| Crystal | Symmetry | Case | Method | Remark | Result |
|---|---|---|---|---|---|
| GeBiSbTe4 | - | sheet | PBEsol | doubtful | E_vac − E_CBM 4.27 eV |
| CHfNbSi | R3m, no. 160 | - | SevenNet-l3i5 (machine-learned potential) | - | average volume per atom 14.9 A^3/atom |
| hcp Ir | P63/mmc, no. 194 | - | r2SCAN | - | lowest optical-branch frequency at the BZ center (negative for an imaginary mode) 122.9 cm-1 |
| ScBi3O6 | R3 | - | LDA | - | average electron effective mass 0.86 m₀ |